[DFT (r2SCAN)] 4H-SiC, O(i)-Sc(Si), 4H polytype, charge -1, Cs symmetry, local vibrational mode: the 2nd highest of 3, mostly of atoms other than the defect's O (remark: may lie within the host's longitudinal optical band): Δν_harm (¹²C→¹³C, one C at 1.41 Å from defect O) = -26.7 1/cm
[DFT (r2SCAN)] amorphous In-Ga oxide (In:Ga = 1:2), 48 Ga atoms, defect-free, quenched sample 6 (remark: not checked against measurements; a learned potential made the glass): rms deviation of per-atom initial-state Ga 1s shifts from their mean = 0.24 eV, lowest Ga 1s core-electron binding energy (CEBE) shift from the site average in the initial-state picture = -0.53 eV, ΔBE_max(Ga 1s) (initial-state approximation, referenced to the site average) = 0.56 eV